KMgScCl6 in P-31c / r²SCAN+rVV10 / effective mass of electrons: 47.00 m₀
Rb2RuCl5F in I4mm, #107 / r²SCAN+rVV10 / effective mass of electrons: 45.00 m₀
Cs$_2$HgTiS$_4$ in Fddd / r²SCAN+rVV10 / effective mass of electrons: 9.90 m₀
K$_2$CrS$_3$ in C2/c / r²SCAN+rVV10 / effective mass of electrons: 2.20 m₀
HgZn$_2$S$_3$ in Fdd2 / r²SCAN / effective mass of electrons: 0.16 m₀
Sb5(PO4)6 in P1 / r²SCAN / effective mass of electrons: 17.00 m₀
weberite-type La3TaO7 in Cmcm / r²SCAN / effective mass of electrons: 1.80 m₀
K2GeS6O21 in P-3 / r²SCAN / effective mass of electrons: 2.90 m₀
CaIn$_2$As$_2$ in P6$_3$/mmc / r²SCAN+rVV10 / effective mass of electrons: 0.08 m₀
Sr$_2$SiS$_4$ in Ama2 / r²SCAN+rVV10 / effective mass of electrons: 1.10 m₀
K$_4$NpTa$_3$O$_{12}$ in Im-3m / r²SCAN / effective mass of electrons: 7.10 m₀
FeIn$_2$AlO$_6$ in R3 / r²SCAN+U / effective mass of electrons: 12.00 m₀
FrRhH$_4$ in C2/c / r²SCAN / effective mass of electrons: 0.57 m₀
zinc-blende AlP in F-43m / r²SCAN / effective mass of electrons: 0.34 m₀
NaIn$_2$MoF$_8$ in C2/m / r²SCAN+U / effective mass of electrons: 1.00 m₀
MnTiWO$_6$ in P-31c / r²SCAN+U / effective mass of electrons: 4.10 m₀